Calculated properties

hydroxylated α-cristobalite SiO2(101) (single silanols, 4.9 OH/nm²), band of the bend of OH bonded to Si (the 3rd highest in wavenumber of 3 such; one mode per cell) at the reacting site after the step O-H* + SiMe2(NMe2)2 → O-SiMe2(NMe2)* + HNMe2, 1.6 nm² cell by rev-vdW-DF2 (remark: not checked against measurements; the product may have lower forms) -> absolute IR intensity A per cell (E-field perpendicular to the surface) 0.1 km/mol